Calculated properties

[DFT-PBE] Hf4ZrCN4 [R3m, #160], -2% biaxial strain in the (0001) plane: εzz (z normal to the (0001) plane) = 1.642 %
[DFT-PBEsol] Ti6AlSiC4 [P-6m2, #187], +2% biaxial strain in the (0001) plane: εzz (z normal to the (0001) plane) = -1.042 %
[DFT-PBEsol] ordered Hf0.8Zr0.2N [R-3m, #166], -1.5% biaxial strain in the (0001) plane: εzz (z normal to the (0001) plane) = 1.359 %
[PBE+D3(BJ)] Mo3ReS5Se3 [P3m1, #156], +0.8% biaxial strain in the (0001) plane: εzz (z normal to the (0001) plane) = -0.293 %
[DFT-PBE] TaNb2WC2 [P3m1, #156], -1% biaxial strain in the (0001) plane: εzz (z normal to the (0001) plane) = 0.633 %
[DFT-PBE] Y3LuO6 [R3], +3.6% biaxial strain in the (0001) plane: εzz (z normal to the (0001) plane) = -3.176 %
[DFT (LDA)] alpha-quartz GeO2 [P3121], +2.4% biaxial strain in the (0001) plane: εzz (z normal to the (0001) plane) = -1.053 %
[DFT-PBE] ScIn3O6 [R3, #146], +0.8% biaxial strain in the (0001) plane: εzz (z normal to the (0001) plane) = -0.774 %
[DFT-PBEsol] MgCdZn2S4 [P3m1, #156], -0.5% biaxial strain in the (0001) plane: εzz (z normal to the (0001) plane) = 0.379 %
[DFT-PBEsol] delafossite CuRhO2 [R-3m, #166], +3% biaxial strain in the (0001) plane: εzz (z normal to the (0001) plane) = -2.360 %
[DFT-PBE] Cd2AlIn3O8 [R-3m, #166], +1.2% biaxial strain in the (0001) plane: εzz (z normal to the (0001) plane) = -0.944 %
[DFT-PBEsol] GeSi5 [P3m1, #156], +2.25% biaxial strain in the (0001) plane: εzz (z normal to the (0001) plane) = -0.923 %
[DFT-PBEsol] ordered CdS0.5Se0.5 [R3m, #160], +2% biaxial strain in the (0001) plane: εzz (z normal to the (0001) plane) = -1.762 %
[DFT-PBE] Mg6ZnS7 [R-3m], -2.25% biaxial strain in the (0001) plane: εzz (z normal to the (0001) plane) = 1.222 %
[DFT-PBE] Li2TaAsO6 [R3], +2.4% biaxial strain in the (0001) plane: εzz (z normal to the (0001) plane) = -1.497 %
[DFT-PBEsol] MgSiAs2 [R-3m], +2% biaxial strain in the (0001) plane: εzz (z normal to the (0001) plane) = -1.538 %
[PBE+D3(BJ)] Sb2SSeTe [R3m, #160], -0.75% biaxial strain in the (0001) plane: εzz (z normal to the (0001) plane) = 0.830 %
[DFT (r2SCAN)] ordered Cd0.5Hg0.5Se [P3m1, #156], +0.5% biaxial strain in the (0001) plane: εzz (z normal to the (0001) plane) = -0.446 %
[PBE+D3(BJ)] Al2SeS [R3m], +1.2% biaxial strain in the (0001) plane: εzz (z normal to the (0001) plane) = -0.647 %
[PBE+D3(BJ)] VW2NbS8 [P3m1], +1.5% biaxial strain in the (0001) plane: εzz (z normal to the (0001) plane) = -0.432 %
[DFT-PBE] ordered Mg0.5Zn0.5O [R-3m, #166], +0.75% biaxial strain in the (0001) plane: εzz (z normal to the (0001) plane) = -0.432 %
[r2SCAN+rVV10] graphite (C) [P63/mmc, #194], -0.5% biaxial strain in the (0001) plane: εzz (z normal to the (0001) plane) = -0.115 %
[DFT-PBEsol] ScAl2N3 [P3m1], +1% biaxial strain in the (0001) plane: εzz (z normal to the (0001) plane) = -0.496 %
[DFT-PBEsol] ordered In0.75Ga0.25Sb [P3m1, #156], +3% biaxial strain in the (0001) plane: εzz (z normal to the (0001) plane) = -1.440 %